compound & symmetry & case & functional & remark & result & measured \\
\hline
Ga$_{2}$S$_{2}$Te & I4$_{1}$md & [100] axis strained uniaxially by +3% & r²SCAN & - & energy relative to the unstrained cell 4.346 meV/atom; uniaxial stress, positive in tension 1.777 GPa & - \\
Pb$_{4}$SnTe$_{5}$ & R-3m & - & rev-vdW-DF2 & - & computed smallest direct gap 0.699 eV & Pb0.8Sn0.2Te (alloy, Fm-3m): band gap 0.21 eV (300 K, p-type, electrolyte contact, near-surface region, capacitance-voltage extrapolation) \\
Ga3AlN2P2 & Cm & - & LDA & - & volume 15 Å³ per atom & - \\
VPb$_{2}$I$_{6}$ & C2/m & - & PBEsol+DMFT & - & largest lasting moment of a d shell in the paramagnet 3.011 μB; largest instantaneous moment of a d shell 3.091 μB & - \\
SrLaGa$_{2}$ & Amm2 & - & MS2 & - & density of states within about 0.2 eV of the Fermi level 0.964 states/eV per atom; mean Fermi velocity 2.375 10⁵ m/s & - \\
Be$_{3}$CdZn$_{3}$S$_{7}$ & R3m & - & HISS & - & computed band gap 3.5 eV & - \\
In$_{5}$P$_{2}$AsSb$_{2}$ & I-4m2 & - & LDA & - & volume 29 Å³ per atom & - \\
GaSi$_{5}$ & P-6m2 & - & r2SCAN+SOC & - & formation energy 0.6 eV per atom & - \\
Cd$_{3}$ZnSe$_{4}$ & I-42m & - & PET-OMAD-S (machine-learned potential) & without LO-TO splitting & highest zone-center phonon frequency 205 cm⁻¹ & - \\
Mn$_{4}$Pt$_{3}$Ni & P4/mmm & - & r²SCAN & without LO-TO splitting & highest zone-center phonon frequency 266 cm⁻¹ & - \\
NbFe$_{4}$Pd & F-43m & - & MACE-MPA-0 (machine-learned potential) & - & formation energy -0.1 eV per atom & - \\
Cd3HgSe4 & P-43m & - & PBEsol+D3(BJ) & - & volume 27 Å³ per atom & - \\